Simulation summary

| Compound | Symmetry | Functional | Bulk modulus [GPa] |
|---|---|---|---|
| RuCuO4 | #109 | r2SCAN | 204 |
| OsHfAs | #216 | r2SCAN | 171 |